Computed values

NaAlSnPbO6 [R3] was studied in PBEsol+D3 (remark: doubtful: it includes the strain energy of another functional's geometry), where its energy of mixing ΔE_mix (reference states: NaAlPb2O6 and NaAlSn2O6, both in space group R3) equals -6.488 meV per atom.